Calculated properties

Formula; Symmetry; System; Method; Result
Sn₃Se₄S₂; P-1, #2; -; SevenNet-0+D3(BJ) (machine-learned potential); "isotropic shear modulus μ (Hill approximation) 14.18 GPa; polycrystalline Young's modulus (Hill) 37.12 GPa; Poisson's ratio (Hill) 0.309"
FeB-type TiSi; Pnma, #62; Hf-for-Ti substitution, 6.25% Hf doping; DFT-PBEsol; "a-axis lattice constant 6.487 Å; b lattice parameter 3.628 Å; lattice parameter c 4.984 Å; ⟨dNN⟩ (dopant site, 7-fold coordination) 2.661 Å; volume change per atom 1.077 %"